DFT results

1. low-cristobalite SiO₂(101) (single-silanol coverage: 4.9 nm⁻²), band of the O-H stretch of weakly hydrogen-bonded OH bonded to Si (the higher in wavenumber of 2 such; one mode per cell) at the reacting site after the step La-O-H* + HfCl4 → La-O-HfCl3* + HCl (earlier: LaCp3 binds at O-H and loses Cp as CpH, then H2O replaces the grafted group's Cp with OH, releasing CpH (twice)), 1.6 nm² cell: rev-vdW-DF2 (remark: not checked against measurements; the product may have lower forms) absolute IR intensity A per cell (E-field perpendicular to the surface) 22 km/mol